DFT results

According to r2SCAN, a Ga substitutional on Si (next to 4 Pt, 3 Ti and 2 Zr) in orthorhombic ZrTiPt2Si2 (#31) (1 in every 8 substituted) has a lattice constant a of 3.867 Å, a lattice constant b of 6.511 Å, a lattice constant c of 7.488 Å, a mean distance from the doped site to its 9 nearest neighbours of 2.662 Å and a change in volume per atom of 0.729 %.